{"formula": "MoSbBi", "sg": "I4/mmm", "xc": "r2SCAN+D3(BJ)", "lowest ω_opt(Γ) (< 0 if imaginary) [cm-1]": 13.11}
{"formula": "Ag2HgSnTeSe3", "sg": "Cm", "xc": "r2SCAN", "mean atomic volume [Å3/atom]": 29.5}
{"formula": "Cd2HgMgSe4", "sg": "Pmm2", "xc": "PBEsol", "formation energy per atom [eV/atom]": -0.63}
{"formula": "ordered In2Sb0.5P0.5Bi", "sg": "I-4", "xc": "PBEsol", "formation energy per atom [eV/atom]": -0.02}
{"formula": "SrCuPtGa2", "sg": "I-4m2", "xc": "PBEsol", "ρλ figure of merit for basal-plane transport [10⁻¹⁶ Ω m²]": 10.00, "ρλ along the c-axis [10⁻¹⁶ Ω m²]": 17.08, "ν (Hill average)": 0.407, "speed of sound (longitudinal, polycrystalline) [km s⁻¹]": 3.363, "transverse acoustic velocity v_T in polycrystalline form [km s⁻¹]": 1.331, "Debye temperature derived from elastic moduli [K]": 167.9}
{"formula": "Sn2TaSe4Te2", "sg": "C2/m", "xc": "BEEF-vdW", "average DOS within approximately ±0.4 eV of the Fermi level [states/eV per atom]": 0.431}
{"formula": "Sc3InO", "sg": "Pm-3m", "xc": "r2SCAN", "mean atomic volume [Å3/atom]": 17.4}
{"formula": "K2CaMg2Te4", "sg": "C2/m", "xc": "r2SCAN", "formation energy per atom [eV/atom]": -1.36}
{"formula": "TiNbAl", "sg": "P63/mmc", "xc": "PBEsol", "ρλ figure of merit for basal-plane transport [10⁻¹⁶ Ω m²]": 24.36, "ρλ along the c-axis [10⁻¹⁶ Ω m²]": 13.20, "ν (Hill average)": 0.267, "speed of sound (longitudinal, polycrystalline) [km s⁻¹]": 6.710, "transverse acoustic velocity v_T in polycrystalline form [km s⁻¹]": 3.785, "Debye temperature derived from elastic moduli [K]": 494.0}
{"formula": "ordered Ta0.75Nb0.25W", "sg": "Pmm2", "xc": "PBEsol", "average DOS within approximately ±0.2 eV of the Fermi level [states/eV per atom]": 0.908, "shear modulus (VRH average) [GPa]": 75.04, "Young's modulus (Voigt–Reuss–Hill average) [GPa]": 204.9, "ν (Hill average)": 0.365, "speed of sound (longitudinal, polycrystalline) [km s⁻¹]": 4.577, "transverse acoustic velocity v_T in polycrystalline form [km s⁻¹]": 2.110}
{"formula": "CaYB4", "sg": "P6/mmm", "xc": "PBEsol", "remark": "without LO-TO splitting", "highest optical phonon frequency at Γ [cm-1]": 625}
{"formula": "LuCuIn3", "sg": "I4mm", "xc": "MS-PBEl", "remark": "doubtful: it includes the strain energy of another functional's geometry", "formation energy per atom [eV/atom]": -0.19}